amorphous gallium zinc oxide with an atomic Ga:Zn ratio of 1:1, Ga atom (bonded to 4 O; 3.56 Å from the defect) at an O vacancy holding two H (charge +2; as one H on metal and a hydroxyl; the missing O was bonded to 2 Ga and 1 Zn; nearest metals Ga at 1.9 Å, Ga at 1.9 Å, Ga at 3.5 Å, Zn at 3.8 Å and Ga at 3.8 Å)
functional: LAK on r2SCAN geometries
remark: such values missed their lab check; a learned potential made the glass; includes a lasting rearrangement of the glass
quadrupole coupling C_Q of ⁷¹Ga: -13.6 MHz

decomposition of adsorbed SiH₃SiH₂SiH₂ to adsorbed SiH₃SiH₂ and adsorbed SiH₂ on Co/Si-terminated CoSi₂(110)
functional: harmonic transition-state theory on r2SCAN+rVV10//rev-vdW-DF2
remark: the same calculation in rev-vdW-DF2 missed its lab check on barriers; a bond is so stretched that an adsorbate may be little more than its pieces; the barrier may be far too high, as the path may not begin at the reactant's lowest pose
log10 of the forward rate constant in s⁻¹ (200 °C): 2.7
log10 of the forward rate constant in s⁻¹ (300 °C): 4.5
log10 of the forward rate constant in s⁻¹ (400 °C): 5.8
log10 of the backward rate constant in s⁻¹ (300 °C, per site at unit coverages): 0.3

gaseous Mn(EtCp)(OH), name: (ethylcyclopentadienyl)(hydroxo)manganese
functional: r2SCAN-D4//ωB97X-D3(BJ)
remark: not checked against measurements
vertical ionization energy: 7.34 eV
adiabatic ionization energy: 7.01 eV
vertical electron affinity: 0.11 eV
adiabatic electron affinity: 0.33 eV
anion vertical detachment energy: 0.56 eV

the aqueous oxidation of the Si-H bond of Si(SiH3)2(OH)-H (a cluster model of silicon) by H2O2 with NH3, 3 further explicit waters, etchant at 1 mol/L, its parts already together, multistep oxidation
functional: LC-ωPBE-D3(BJ)/SMD//B3LYP-D4
remark: this method missed its lab check; the change with temperature is unreliable
log10 of the Eyring rate per bond in s⁻¹ (80 °C, 1 mol/L of preassociated etchant): -6.6

fluorinated wurtzite ZnO(101̄0) with 11.9 F per nm², C atom (bonded to 3 H and C; one of 2 alike) of intact adsorbed iPrOH, coverage 0.75 per nm²
functional: r2SCAN ΔSCF on r2SCAN+rVV10 geometries
remark: not checked against measurements; the surface is metastable, as it has a lower form; a bond of the surface opens
core-level C 1s binding-energy shift (relative to C bonded to 3 H and C in gaseous iPrOH, a mean over 2 such atoms): 0.43 eV
initial-state part of the C 1s shift (relative to C bonded to 3 H and C in gaseous iPrOH, a mean over 2 such atoms): 1.45 eV
final-state (screening) part of the C 1s shift (relative to C bonded to 3 H and C in gaseous iPrOH, a mean over 2 such atoms): -1.02 eV

initially unpassivated silicon (111), 2×2 adatom model with rest atoms, after adsorbing 7.8 chlorine atoms per nm², removal of one surface atom as SiCl(g), 1.53 nm² cell
functional: HSE06//r2SCAN+rVV10
remark: not checked against measurements; a rebuilt layer, which a real surface needn't reach; an upper bound
removal energy (at the easiest site found, with any ligands taken from the surface): 4.07 eV

hydroxylated rutile SnO2(110), with 4.7 terminal OH and 4.7 bridging OH per nm², surface Sn atom (bonded to 6 O, and to Zn of the adsorbate; 2.1 Å below the adsorbate-free surface's top heavy atom) beside the adsorbed product of the step O-H* + O-ZnEt* → (O)2Zn* + C2H6 (earlier: ZnEt2 binds at O-H and loses Et as C2H6), coverage 0.78 per nm²
functional: r2SCAN+rVV10
remark: the product may have lower forms
shortest bond length Sn-O: 2.03 Å
longest bond length Sn-O: 2.19 Å
bond length Sn-Zn (to the adsorbate): 2.73 Å

amorphous indium zinc oxide with an atomic In:Zn ratio of 2:1, O atom (neighbours In at 2.10 Å (which has 5 O), In at 2.13 Å (5 O), In at 2.20 Å (5 O); 2.62 Å from the defect) at an O vacancy holding one H (charge +1; as H on metal; the missing O was bonded to 4 In; nearest metals In at 2.1 Å, In at 2.2 Å, In at 2.4 Å, In at 2.8 Å and Zn at 3.7 Å)
functional: r2SCAN ΔSCF
remark: not checked against measurements; a learned potential made the glass; the structure isn't a minimum in HSE06; without the cell's charged background, about 0.2 eV higher per unit of positive charge
core-level O 1s binding-energy shift (relative to its element's mean in the defect-free film): 0.31 eV

gas-phase dissociation Hf(NMe2)3(OH)⁺ → Hf(NMe2)2(OH) + NMe2⁺ (rearranged)
functional: ωB97M-V//ωB97X-D3(BJ)
remark: not checked against measurements
dissociation energy at 0 K: 2.79 eV

the gas-phase ligand exchange MoO(CH3)Cl3 + Al(CH3)3 → MoO(CH3)2Cl2 + Al(CH3)2Cl
functional: PW6B95-D3(BJ)//ωB97X-D3(BJ)
remark: not checked against measurements
reaction enthalpy at 298 K: -70.2 kJ/mol

single Fe adatom at a close-packed step on the Ni(100) surface
functional: transition-state theory on RPBE
remark: the same calculation in r2SCAN+rVV10 missed its lab check on barriers
rate per path of hopping on the terrace (25 °C): 2.0 s⁻¹
rate per path of hopping on the terrace (100 °C): 570 s⁻¹
rate per path of hopping on the terrace (250 °C): 370000 s⁻¹
rate per path of hopping on the terrace (400 °C): 1.3e+07 s⁻¹

alpha-aluminum oxide (R3̄c, #167), Bi on the Al site, net spin 1 μB at charge -1 and 0 μB at charge -2
functional: HISS
remark: such values missed their lab check
relaxation energy (charge -1, from the geometry of charge -2): 1.66 eV
Huang Rhys factor (charge -1, from the geometry of charge -2): 38
effective phonon energy (charge -1, along the -1/-2 configuration coordinate): 37 meV
relaxation energy (charge -2, from the geometry of charge -1): 1.56 eV
Huang Rhys factor (charge -2, from the geometry of charge -1): 34
effective phonon energy (charge -2, along the -1/-2 configuration coordinate): 38 meV

Ti(N(CH3)2)3Cp adsorbed on Si-terminated C54-TiSi2(111) precovered with 8.8 Cl per nm², 1.82 nm² cell
functional: rev-vdW-DF2
remark: may include a further rebuilding of the surface
net Bader charge on the adsorbate: 0.29 e
work function change on adsorption: -0.82 eV
highest harmonic wavenumber of the adsorbate: 3154 cm-1

inverse spinel zinc orthostannate (P4₁22, #91), F substituting for O (FO), on the 8d site with 3 Zn + 1 Sn neighbours at a mean 2.04 Å
functional: r2SCAN
Bader charge of the F atom (defect charge +1): -0.80 e

m-HfO₂(001) on a-SiO₂, Hf atom (bonded to 6 O at 1.92 to 2.22 Å; 4.0 Å from the defect's centre; 1.7 Å into the monoclinic HfO2 from the interface) at interstitial H (charge +1; 0.5 Å into the amorphous SiO2 from the interface) in a stack
functional: r2SCAN ΔSCF on HSE06 geometries
remark: atoms' shifts narrowly missed their lab check; one small model of the interface; the frozen core made Hf's shifts 21% too large in test molecules
core-level Hf 4f binding-energy shift (relative to the same atom without the defect): 0.31 eV

hydroxylated (111) face of MgO with fluorine in place of 9.8 of the original 13.1 bridge-bonded OH groups per square nanometer, reaction OH(surface) + HF(g) → F(surface) + H2O(g), 0.92 nm² cell
functional: HSE06//r2SCAN+rVV10
remark: not checked against measurements
mean reaction energy (from zero up to this coverage): -0.79 eV
mean reaction energy (from 6.6 per nm² up to this coverage): -0.63 eV